[HISS+SOC] MgBi2O6 in P42/mnm, (001) surface, 14.7 Å film: ionization potential = 8.6 eV
[PBEsol] rhombohedral MgCd3ZnTe5(11-20) surface in R3m, 9.0-Å-thick slab: ionization potential = 5.4 eV
[r2SCAN] hexagonal K3Bi in P63/mmc, (0001) surface, 5.4 Å film: ionization potential = 2.3 eV
[PBEsol] monoclinic CaBiO3(0 1 0) surface in P21/c, 6.0-Å-thick slab: ionization potential = 5.6 eV
[PBEsol] tetragonal CsAuBr3 perovskite(1 0 0) surface, 11.5-Å-thick slab: ionization potential = 6.1 eV
[r2SCAN] rhombohedral In2Al2BAs5(11-20) surface in R3m, 8.0-Å-thick slab: ionization potential = 5.2 eV
[r2SCAN] monoclinic SrO2(0 1 0) surface in C2/c, 7.6-Å-thick slab: ionization potential = 3.9 eV
[PBEsol] YScInN3 in Pmmn, (010) surface, 4.7 Å film: ionization potential = 3.9 eV